| formula | system | functional | maximum Hirshfeld spin population on a single Cl atom | Hirshfeld spin population of the coordinated phosphine |
|---|---|---|---|---|
| gaseous ZrCl4(PH3)⁺ | doublet, cation of: tetrachloro(phosphine)zirconium | ωB97X-D3(BJ) | 0.21 | 0.64 |